Computed values

one-shot HSE06 on r²SCAN+rVV10 orbitals and geometries gives a Pca2_1 Hf<sub>0.5</sub>Zr<sub>0.5</sub>O<sub>2</sub> (111) slab in vacuum (2 cation layers) (bare slab with optimized in-plane lattice, c as the polar axis, Hf planes alternating with Zr planes, areas and positive/negative faces defined as cut) (remark: not checked against measurements) a relative energy of the parent bulk polymorph, referenced to bulk monoclinic P21/c of 66.1 meV per cation. r²SCAN on r²SCAN+rVV10 geometries gives a Pca2_1 HfO<sub>2</sub> (101) slab in vacuum (8 cation layers) (P ∥ c, 3 × (O → 2 F) per face, 36 Å² cell) (remark: not checked against measurements) a relative energy of the parent bulk polymorph, referenced to bulk monoclinic P21/c of 61.7 meV per cation. LDA on r²SCAN+rVV10 geometries predicts that a Pca2_1 ZrO<sub>2</sub> (101) slab in vacuum (4 cation layers) (bulk P ∥ c, clean slab) (remark: not checked against measurements) has a relative energy of the parent bulk polymorph, referenced to bulk monoclinic P21/c of 40.1 meV per cation and an electron potential energy in vacuum outside the positive polar surface minus that outside the negative one of -0.91 eV.